First-principles data

## rearranged form of amorphous SiO2 with free OH, then modified (added HCl: 0.7 per nm²), recoil ejection of Cl from the surface, kick along the outward normal to the Cl atom, which has 1 Cl-Si bond to the surface and lies 0.33 Å below the highest atom, 1.45 nm² cell at 0 K, one trajectory after a recoil of 6.906 eV
r2SCAN molecular dynamics results
remark: a learned potential made the glass
Cl kinetic energy perpendicular to the surface at 8.74 fs: 6.09 eV
Cl kinetic energy perpendicular to the surface at 17.74 fs: 4.70 eV
Cl kinetic energy perpendicular to the surface at 29.74 fs: 3.13 eV
Cl kinetic energy perpendicular to the surface at 41.74 fs: 2.02 eV
Cl kinetic energy perpendicular to the surface at 59.74 fs: 1.25 eV
Cl kinetic energy perpendicular to the surface at 80.74 fs: 0.87 eV

## Cl/Cu(111) at a coverage of 9.1 atoms/nm², recoil ejection of Cl from the surface, T = 0 K, cell area A = 0.66 nm², E_recoil = 3.021 eV, outward and ⊥ surface, outermost Cl bound to 3 substrate Cu atoms, single trajectory
r2SCAN molecular dynamics results
Cl kinetic energy perpendicular to the surface at 14.62 fs: 2.32 eV
Cl kinetic energy perpendicular to the surface at 28.21 fs: 1.61 eV
Cl kinetic energy perpendicular to the surface at 48.31 fs: 1.01 eV
Cl kinetic energy perpendicular to the surface at 73.52 fs: 0.65 eV
Cl kinetic energy perpendicular to the surface at 100.31 fs: 0.49 eV